Simulation summary

Q: What does HSE06 on r²SCAN+rVV10 geometries give for a vacuum-separated Hf0.5Zr0.5O2 (101) slab containing 8 cation planes and constructed from the non-centrosymmetric orthorhombic structure (space group Pca2_1) (polar axis c, Hf and Zr in alternate planes, with 1 × (O replaced by N on the positive face and O replaced by F on the negative face) per 37 Å² cell) (remark: not checked against measurements; the k-mesh can miss a band edge)?
A: The ionisation energy (polarization's positive face) is 7.03 eV, the ionisation energy (polarization's negative face) is 7.63 eV, the electron affinity (polarization's positive face) is 2.32 eV, the electron affinity (polarization's negative face) is 2.92 eV and the computed band gap (counting any surface states) is 4.71 eV.

Q: What does HSE06 on r²SCAN+rVV10 geometries give for a vacuum-separated HfO2 (010) slab containing 6 cation planes and constructed from the non-centrosymmetric orthorhombic structure (space group Pca2_1) (polar axis along c, 1 HF adsorbed on each surface per 26 Å² cell) (remark: this method missed its lab check; sensitive to the arrangement of H; the k-mesh can miss a band edge)?
A: The ionisation energy (from the bulk band edge, mean of both faces) is 9.11 eV.

Q: What does HSE06 on r²SCAN+rVV10 geometries give for a free-standing (110) slab of monoclinic (P21/c) ZrO2 with 8 cation layers (without adsorbed species) (remark: not checked against measurements; the k-mesh can miss a band edge)?
A: The ionisation energy (mean of both faces) is 6.71 eV, the electron affinity (mean of both faces) is 1.53 eV and the computed band gap (counting any surface states) is 5.18 eV.